Computed values

Compound & Space group & System & Functional & Remark & Result & measured \\
\hline
Au6Ag5 & Immm & on the lattice of Au6Cu5 & DFT (r2SCAN) & - & calculated band gap E_g 0.0 eV & - \\
wurtzite gallium(III) phosphide & P63mc & +2.25% shear strain between [1-100] and [11-20] & DFT (r2SCAN) & - & average electron effective mass 0.33 m_e & GaP (F-43m): electron mass 0.25 m_e (n-type, cyclotron mass, B along [100], pulsed-field cyclotron resonance) \\
NiAgCu2Al6 & P3m1 & - & DFT (r2SCAN) & - & average volume per atom 15 Å3/atom & - \\
Y2GaAlN4 & C2/m & +1% uniaxial strain along [010], other dimensions held & TASK & doubtful & average electron effective mass 0.39 m_e & - \\
TaW2S6 & Cm & - & r2SCAN+D3(BJ) & - & average volume per atom 18 Å3/atom & - \\
Mg4LaIn3 & P4/mmm & - & vdW-DF-C09 & - & average volume per atom 26 Å3/atom & - \\
La6SnPb2 & Amm2 & on the lattice of La6GePb2 & DFT-PBEsol & - & calculated band gap E_g 0.0 eV & - \\
Sc4C3P & R-3m & - & DFT (r2SCAN) & - & bulk modulus B_0 135 GPa & - \\
PrAgAl3 & I4mm & +1.5% biaxial strain in the (100) plane, other dimensions held & PBEsol+U & - & net magnetic moment μ 0.4 μB/atom & - \\
C32H30O8S2 & P-1 & at 1 GPa & M05-2X & - & calculated band gap E_g 3.3 eV & - \\
Mg3Se2Te & P3m1 & - & hybrid DFT (HSE06) & - & calculated smallest direct gap 2.491 eV; directionally averaged hole effective mass (harmonic mean) 0.487 m_e & - \\
ScAsTe & P4/nmm & - & HISS & - & calculated band gap E_g 0.0 eV & - \\
Pd9NiCu2 & P4/mmm & - & PET-OMat-S (machine-learned potential) & - & bulk modulus B_0 163 GPa & - \\
HfPtS4 & P1 & at 1.5 GPa & r2SCAN+D3(BJ) & - & maximum first-shell Hf–neighbour separation r_max 2.590 angstrom; volumetric strain -4.036 % & - \\
Sc2Si4O11 & P-1 & +1.6% uniaxial strain along [100], other dimensions held & r2SCAN+D3(BJ) & doubtful & directionally averaged hole effective mass (harmonic mean) 5.683 m_e & - \\
FeAgO4 & I-4 & +1.6% biaxial strain in the (100) plane, other dimensions held & DFT (LDA) & - & DOS near E_F (about ±0.2 eV) 0.638 states/eV per atom; spin polarisation near the Fermi level 64.17 %; maximum atom-resolved spin moment 0.613 Bohr magnetons & - \\
Cu2ZnSnS4 & I-4 & +2.4% biaxial strain in the (110) plane & hybrid DFT (HSE06) & - & calculated band gap E_g 1.4 eV & - \\
WMo4Si3 & I4/mcm & +2.25% shear strain between [100] and [001] & mBEEF & - & DOS near E_F (about ±0.4 eV) 0.631 states/eV per atom & - \\
Co4Ni & Immm & -2% biaxial strain in the (100) plane & DFT-PBEsol & - & calculated band gap E_g 0.0 eV & - \\
PbLaAgSe3 & P21/m & - & PBE0 & - & optical absorption threshold at 10 per micron 3.413 eV; R at 589 nm 24.69 %; 589 nm refractive index 2.975; imaginary part of the refractive index at 589 nm 0.000; 193 nm refractive index 1.697; imaginary part of the refractive index at 193 nm 2.071 & - \\
W3Pb & Pm-3n & on the lattice of W3Ge & DFT (r2SCAN) & - & average nearest-neighbour interatomic distance 2.558 angstrom; mean Pb-site bond distance (CN = 12) 2.778 angstrom & - \\
niobium(II) sulfide (NbS) & P-6m2 & +2% biaxial strain in the (10-10) plane, other dimensions held & HSEsol & - & DOS near E_F (about ±0.2 eV) 0.526 states/eV per atom; average Fermi velocity 6.755 10⁵ m/s; strain energy 18.77 meV/atom; mean in-plane stress (negative in compression) 9.586 GPa & - \\
PuAsTe & P4/nmm & - & WC & - & DOS near E_F (about ±0.2 eV) 2.366 states/eV per atom; spin polarisation near the Fermi level 90.15 %; maximum atom-resolved spin moment 4.737 Bohr magnetons & - \\
Cr4Mg2CAs & P-3m1 & - & DFT (r2SCAN) & doubtful & ΔH_f 0.2 eV atom⁻¹ & - \\
Cs6BiSbSe6 & R3m & - & TASK & - & median optical excitation energy 7.178 eV & - \\
rhenium(VI) oxytetrafluoride (ReOF4) & C2/c & - & rev-vdW-DF2 & - & net magnetic moment μ 0.2 μB/atom & - \\
Gd3AlO & P-4m2 & - & HSE12s & - & DOS near E_F (about ±0.4 eV) 0.463 states/eV per atom; maximum atom-resolved spin moment 7.133 Bohr magnetons & - \\
Sr2Ti2O5 & Pmmm & on the lattice of Ba2Ti2O5 & DFT-PBEsol & doubtful & spin polarisation near the Fermi level 17.45 % & - \\
AlNi & C2/m & -3% biaxial strain in the (001) plane & MS-B86bl & - & DOS near E_F (about ±0.2 eV) 0.360 states/eV per atom & - \\
La2Fe17 & R-3m & -2% biaxial strain in the (0001) plane & DFT (r2SCAN) & - & DOS near E_F (about ±0.4 eV) 0.665 states/eV per atom; spin polarisation near the Fermi level -53.06 %; maximum atom-resolved spin moment 2.711 Bohr magnetons & - \\
PbHg2BeTe4 & R3m & - & LAK & - & directionally averaged hole effective mass (harmonic mean) 0.230 m_e & - \\
In2Sn7 & P-31m & - & DFT (r2SCAN) & - & unit-cell edge length a 5.791 angstrom; unit-cell edge length c 8.449 angstrom; D_calc 7.178 g/cc; average nearest-neighbour interatomic distance 3.333 angstrom & - \\